DFT results

formula & system & method & remark & result \\
\hline
polar orthorhombic (Pca21) HfO$_{2}$ with Nd on 6.25% of the cation sites and compensating vacancies on 1.56% of the O sites & (001) film at -2% biaxial strain, one quasi-random Hf30Nd2O63 cell & r²SCAN & not checked against measurements; 4f levels left out & computed VBM–CBM gap (counting any defect levels) 4.0 eV \\
polar orthorhombic (Pca21) ZrO2 with Sr on 3.12% of the cation sites and compensating vacancies on 1.56% of the O sites & stress-free, one quasi-random Zr31SrO63 cell, uniform polarization reversal with oxygen crossing the cation planes, through Pbcm & HSE06 on r2SCAN+rVV10 geometries & - & computed VBM–CBM gap (at the transition state) 4.8 eV \\
perovskite SrZrO3 with 4 Ba for Sr in 8 formula units & one quasi-random cell, stress-free, space group Pmm2 & DD-PBE0 on r2SCAN+rVV10 geometries & not checked against measurements & computed VBM–CBM gap 5.4 eV \\
Ga-substituted Al$_{0.75}$Sc$_{0.25}$N in the layered hexagonal phase, kept flat, with Ga at 8.33% cation-site occupancy & clamped to the wurtzite phase's (0001) plane at -1% biaxial strain, one quasi-random Al32Sc12Ga4N48 cell & LDA & the same calculation in HSE06 missed its lab check & computed VBM–CBM gap (counting any defect levels) 1.7 eV \\